compound	space group	theory	density of states within about 0.2 eV of the Fermi level [states/eV per atom]
ordered Ge0.5Si2.5C	R3m	LAK	0.213